| Formula | Space group | Case | Theory | Result |
|---|---|---|---|---|
| InAlN<sub>2</sub> | Pna2<sub>1</sub>, No. 33 | under uniaxial strain of +1% in the [010] direction | DFT (LDA) | harmonic mean of the directional hole effective masses 0.517 m_0 |
| InGa<sub>5</sub>Al<sub>2</sub>Se<sub>8</sub> | P3m1, No. 156 | -3% biaxial strain parallel to (0001) | PBE+D3(BJ) | average volume per atom 24 Å3/atom |